First-principles data

Sn₂BiAs (space group R3̄m, No. 166) | r2SCAN+rVV10 | ρλ product along the least favorable axis 10.3 ×10⁻¹⁶ Ω m²
La₈RuRh₂Ir (space group P2/m, No. 10) | r²SCAN | ρλ product along the least favorable axis 30.5 ×10⁻¹⁶ Ω m²
YPd₆Al (space group P4/mmm, No. 123) | r²SCAN | ρλ product along the least favorable axis 17.2 ×10⁻¹⁶ Ω m²
TiZnSn (space group Amm2, No. 38) | r²SCAN | ρλ product along the least favorable axis 20.8 ×10⁻¹⁶ Ω m²
Fe₂Ni₅Ir (space group Pbam, No. 55) | r²SCAN | ρλ product along the least favorable axis 15.3 ×10⁻¹⁶ Ω m² | transport spin polarization 64 %
Sr₂Pd₆ZnSi (space group C2/m, No. 12) | r²SCAN | ρλ product along the least favorable axis 31.0 ×10⁻¹⁶ Ω m²
La₆ScGe₂S₁₄ (space group P3, No. 143) | r²SCAN | ρλ product along the least favorable axis 726 ×10⁻¹⁶ Ω m²
ScCo2Al (space group P4/mmm) | r²SCAN | ρλ product along the least favorable axis 17.9 ×10⁻¹⁶ Ω m²
Hf2Pt2CuZn (space group Ibam) | r²SCAN | ρλ product along the least favorable axis 21.6 ×10⁻¹⁶ Ω m²
Ag₃Au₄In₂ (space group C2/m, No. 12) | r²SCAN | ρλ product along the least favorable axis 11.3 ×10⁻¹⁶ Ω m²
Y₂RuGa₃ (space group R3̄m, No. 166) | r²SCAN | ρλ product along the least favorable axis 16.5 ×10⁻¹⁶ Ω m²
Ti₄MnIr (space group P4/mmm, No. 123) | r²SCAN | ρλ product along the least favorable axis 75.1 ×10⁻¹⁶ Ω m²
LaRhPtSb2 (space group P4/nmm) | r²SCAN | ρλ product along the least favorable axis 43.7 ×10⁻¹⁶ Ω m²
BaLaSe2 (space group P63/mmc) | r2SCAN+rVV10 | ρλ product along the least favorable axis 26.2 ×10⁻¹⁶ Ω m²
LaScB₁₂ (space group P4/mmm, No. 123) | r²SCAN | ρλ product along the least favorable axis 23.9 ×10⁻¹⁶ Ω m²
Ru₆PdP₄ (space group P6̄m2, No. 187) | r²SCAN | ρλ product along the least favorable axis 25.8 ×10⁻¹⁶ Ω m²
Mg₈Pd₂Au (space group C2/m, No. 12) | r²SCAN | ρλ product along the least favorable axis 15.4 ×10⁻¹⁶ Ω m²
Sr₂PdAgN (space group P4/mmm, No. 123) | r²SCAN | ρλ product along the least favorable axis 41.2 ×10⁻¹⁶ Ω m²
LiCaSnN (space group I4mm, No. 107) | r²SCAN | ρλ product along the least favorable axis 70.3 ×10⁻¹⁶ Ω m²
Sc₂TaPt₉ (space group P4/mmm, No. 123) | r²SCAN | ρλ product along the least favorable axis 29.9 ×10⁻¹⁶ Ω m²
PtAs (space group P3̄m1, No. 164) | r²SCAN | ρλ product along the least favorable axis 15.6 ×10⁻¹⁶ Ω m²
Pd4Au2Sn (space group P1) | r²SCAN | ρλ product along the least favorable axis 21.6 ×10⁻¹⁶ Ω m²
Nb₃SnH₂ (space group Ama2, No. 40) | r²SCAN | ρλ product along the least favorable axis 15.6 ×10⁻¹⁶ Ω m²
Sr₂AgZn₃Si₄ (space group P4̄m2, No. 115) | r²SCAN | ρλ product along the least favorable axis 62.3 ×10⁻¹⁶ Ω m²